First-principles data

CsEuTe2 (cesium europium telluride) (space group P63/mmc, no. 194), +2.4% uniaxial strain along [0001], other dimensions held
functional: DFT-r2SCAN
N(E) within ~0.2 eV of E_F: 0.842 states/eV per atom
DOS spin polarization near E_F: 75.48 %
maximum local spin moment: 6.290 Bohr magnetons
energy relative to the unstrained structure: 2.777 meV/atom
σ (uniaxial, tension positive): 0.937 GPa

MoAl5 intermetallic (space group R32, no. 155)
functional: DFT-r2SCAN
N(E) within ~0.2 eV of E_F: 0.257 states/eV per atom